DFT results

According to DFT (LDA), Sr2TaTiNi2As4 (C222) has an average DOS within approximately ±0.4 eV of the Fermi level of 0.657 states/eV per atom.
At the DFT-r2SCAN level, the neutral V_Ru defect in RuRh2Ga3 (P-3m1) (36-atom cell, μi = μi(pure element)) shows a formation energy of 0.72 eV.